DFT results

Q: What does PBEsol ΔSCF on r2SCAN+rVV10 geometries give for a surface Hf atom (bonded to 6 O, and to N of the adsorbate; 1.5 Å below the adsorbate-free surface's top heavy atom) beside intact adsorbed SiH(NMe2)3 on hydroxylated m-HfO₂(-111) with terminal and bridging OH coverages of 2.3 and 2.3 nm⁻² (coverage 0.76 per nm²) (remark: its lab check passed, but had no case like this; less sure for a transition metal in a compound)?
A: The ΔBE(Hf 4f7/2) vs. the substrate peak is 0.17 eV.

Task: estimate the r2SCAN ΔSCF on r2SCAN+rVV10 geometries result for a Hf atom (bonded to 4 Cl, and to O of the surface) of intact adsorbed HfCl4 on (101) face of alpha-cristobalite SiO₂ with 2.4 O-bound trimethylsilyl groups and 2.4 OH groups per square nanometre (coverage 0.61 per nm²) (remark: not checked against measurements; one of several forms of this termination; less sure for a transition metal in a compound).
Answer: XPS chemical shift of Hf 4f7/2 vs. Hf bonded to 4 Cl in HfCl₄(g) -1.52 eV, Hf 4f7/2 initial-state shift vs. Hf bound to 4 Cl in HfCl₄(g) -0.58 eV and screening contribution to the Hf 4f7/2 binding energy shift with respect to Hf bound to 4 Cl atoms in gaseous HfCl₄ -0.94 eV